Computed values

| compound | space group | method | remark | mean electron mass [electron masses] |
|---|---|---|---|---|
| BaSiSe3 | C2/m | DFT-r2SCAN | - | 0.73 |
| Sr3PbTe4 | P4/mmm | DFT-PBEsol | - | 0.16 |
| KRbSiF2Cl4 | Cm | DFT-r2SCAN | - | 0.63 |
| CaBeSe2 | I-42d | DFT (LDA) | - | 1.02 |
| CdSnGe2O6 | R3 | DFT-r2SCAN | - | 0.87 |
| LiRhS2 | P-3m1 | DFT-PBEsol | - | 0.60 |
| Na2Rb2SSe | P4mm | DFT-r2SCAN | - | 0.31 |
| TlCdRhF6 | P312 | rMS-RPBEl | - | 1.81 |
| Sc3InGa2N6 | P3m1 | BLYP | - | 0.31 |
| lithium yttrium fluoride | P4/mmm | DFT (LDA) | doubtful | 1.10 |
| MgTa2O6 | C2/m | DFT-HSE06 | doubtful | 1.47 |
| TlGaCl3F3 | P1 | DFT-PBEsol | - | 0.62 |